compound  system  theory  remark  quadrupole coupling C_Q of ¹⁷O [MHz]
a-InGaZnO4 at a low density of 4.75 g/cm³  O atom (bonded to 2 In and 1 Ga; 2.55 Å from the defect) at an O vacancy (charge +2; the missing O was bonded to 2 In and 1 Ga; nearest metals In at 2.2 Å, Ga at 2.3 Å, Zn at 2.8 Å and In at 3.3 Å)  HSE06 on r2SCAN geometries  such values missed their lab check; a learned potential made the glass; includes a lasting rearrangement of the glass  6.54